First-principles data

| Compound | System | Theory | Remark | Result |
|---|---|---|---|---|
| gaseous YCl2I | name: dichloroiodoyttrium | PBE0-D3(BJ)//ωB97X-D3(BJ) | not checked against measurements | IE_v 9.82 eV; adiabatic ionisation energy 9.38 eV; EA_ad 1.65 eV |
| gaseous ReO2Cl3 | name: trichlorodioxorhenium | PBE0-D3(BJ)//ωB97X-D3(BJ) | not checked against measurements | IE_v 10.79 eV; adiabatic ionisation energy 10.28 eV; EA_v 3.43 eV; EA_ad 3.81 eV; VDE of the anion 4.17 eV |
| gaseous ZrCpCl | name: chloro(cyclopentadienyl)zirconium | PBE0-D3(BJ)//ωB97X-D3(BJ) | not checked against measurements | IE_v 6.35 eV; adiabatic ionisation energy 6.31 eV; EA_v 0.77 eV |
| gaseous Ga(AsH3) | name: (arsine)gallium | PBE0-D3(BJ)//ωB97X-D3(BJ) | not checked against measurements | IE_v 5.54 eV; adiabatic ionisation energy 5.45 eV; EA_v 0.34 eV; EA_ad 0.49 eV; VDE of the anion 0.51 eV |
| gaseous SiClBr | name: bromochlorosilylene | r2SCAN-D4//ωB97X-D3(BJ) | this method's mean absolute error is over its lab check's limit | IE_v 9.58 eV |
| gaseous RhBr4 | name: rhodium tetrabromide | B2GP-PLYP-D3(BJ)//ωB97X-D3(BJ) | not checked against measurements | IE_v 8.97 eV; adiabatic ionisation energy 8.76 eV; EA_v 3.76 eV |
| gaseous BCl(OMe) | name: chloro(methoxo)boron | ωB97M-V//ωB97X-D3(BJ) | not checked against measurements | IE_v 8.21 eV; adiabatic ionisation energy 6.44 eV; EA_v 0.47 eV; EA_ad 1.01 eV; VDE of the anion 1.67 eV |
| gaseous Ru(dmpd)2 | name: bis(2,4-dimethylpentadienyl)ruthenium | B2GP-PLYP-D3(BJ)//ωB97X-D3(BJ) | not checked against measurements | IE_v 7.16 eV; adiabatic ionisation energy 6.63 eV |
| gaseous AlBr3(C2H4) | name: tribromo(ethylene)aluminium | B2GP-PLYP-D3(BJ)//ωB97X-D3(BJ) | not checked against measurements | IE_v 10.15 eV; adiabatic ionisation energy 9.62 eV; EA_v 0.13 eV; EA_ad 1.96 eV; VDE of the anion 3.18 eV |
| gaseous Al(OiPr)3 | name: triisopropoxoaluminium | PBE0-D3(BJ)//ωB97X-D3(BJ) | not checked against measurements | IE_v 9.33 eV; adiabatic ionisation energy 8.93 eV; EA_ad 0.25 eV; VDE of the anion 1.58 eV |
| gaseous Mo(CO)3(PMe3) | name: tricarbonyl(trimethylphosphine)molybdenum | r2SCAN-D4//ωB97X-D3(BJ) | not checked against measurements | IE_v 7.45 eV; adiabatic ionisation energy 7.11 eV; EA_v 0.98 eV; EA_ad 1.15 eV; VDE of the anion 1.22 eV |
| gaseous SiMe3(OCH2CF3) | name: trimethyl(2,2,2-trifluoroethoxy)silane | B2GP-PLYP-D3(BJ)//ωB97X-D3(BJ) | not checked against measurements | IE_v 10.16 eV; adiabatic ionisation energy 9.37 eV |
| gaseous ZrClBr2 | name: dibromochlorozirconium | CCSD(T)//ωB97X-D3(BJ) | - | IE_v 7.92 eV |
| gaseous Mo(NtBu)2(NH2) | name: amidobis(tert-butylimido)molybdenum | PBE0-D3(BJ)//ωB97X-D3(BJ) | not checked against measurements | IE_v 7.03 eV; adiabatic ionisation energy 6.54 eV; EA_v 0.76 eV; EA_ad 0.98 eV; VDE of the anion 0.97 eV |
| gaseous Pd(PMe3) | name: (trimethylphosphine)palladium | CCSD(T)//ωB97X-D3(BJ) | not checked against measurements | IE_v 7.01 eV; adiabatic ionisation energy 6.85 eV |
| gaseous Zr(NH2)2(NMe2) | name: diamido(dimethylamido)zirconium | PBE0-D3(BJ)//ωB97X-D3(BJ) | not checked against measurements | IE_v 5.57 eV; adiabatic ionisation energy 5.50 eV; EA_ad 0.03 eV; VDE of the anion 0.25 eV |